First-principles data

crystal & space group & functional & volume [Å³/atom] \\
\hline
YCo4Ga & Cmmm & revTPSS & 13.9 \\